First-principles data

At the r²SCAN level, a Ga atom (bonded to 4 O; 3.48 Å from the defect) at an O vacancy (charge +2; the missing O was bonded to 1 In, 2 Ga and 1 Zn; nearest metals Ga at 2.2 Å, Ga at 2.2 Å, In at 2.3 Å, Zn at 2.7 Å and In at 3.3 Å) in non-crystalline InGaZnO4 (remark: not checked against measurements; a learned potential made the glass; without the cell's charged background, about 0.2 eV higher per unit of positive charge; with the core hole its sign may differ) shows a ΔE_B(Ga 1s, initial state) with respect to the pristine-film Ga average of 0.11 eV and an initial-state Ga 1s core-level binding energy shift relative to the same atom in the defect-free structure of 0.22 eV.